First-principles data

* Mg2HgZnSe4 (I-42m): HSE06 calculated lowest direct bandgap 2.13 eV, calculated SOC-corrected band gap 2.00 eV
* tetragonal ZnBeTe₂ (P4̄m2): HSE06 calculated lowest direct bandgap 2.83 eV, ρ 5.36 g/cm³, formation energy ΔE_cp relative to the most competing phases 26 meV atom⁻¹
* Sr3AlP3 (Cmce): HSE06 calculated lowest direct bandgap 1.79 eV, calculated SOC-corrected band gap 1.79 eV
* monoclinic OsAsP (P2/m): HSE06 calculated lowest direct bandgap 1.61 eV, calculated SOC-corrected band gap 1.23 eV
* beta-Ca₃Al₂N₄: HSE06 calculated lowest direct bandgap 3.76 eV, ρ 3.21 g/cm³, formation energy ΔE_cp relative to the most competing phases 5 meV atom⁻¹ [observed: Ca3Al2N4 (monoclinic, second polymorph): density = 3.166 g/cm³ (single crystal, calculated from X-ray cell)]
* MgSb2O4 (P42/mbc): HSE06 calculated lowest direct bandgap 3.42 eV
* monoclinic Na₄SnO₃ (Cc): r²SCAN calculated lowest direct bandgap 2.28 eV
* rhombohedral Y₆IrO₁₂ (R3̄): HSE06 calculated lowest direct bandgap 2.21 eV, calculated SOC-corrected band gap 2.03 eV